DFT results

| formula | space group | case | theory | remark | surface energy per unit area [J m⁻²] |
|---|---|---|---|---|---|
| tetragonal ordered Sn0.5Si0.5O2 | No. 141 | (110) slab, film thickness 4.6 Å | PBE+D3(BJ) | doubtful: it includes the strain energy of another functional's geometry | 1.30 |